| compound | space group | method | calculated density [g/cc] | energy relative to competing phases [meV/atom] | E_coh [eV/atom] |
|---|---|---|---|---|---|
| MgBe12C5N2 | R-3m | r²SCAN+rVV10 | 2.64 | 9 | 5.36 |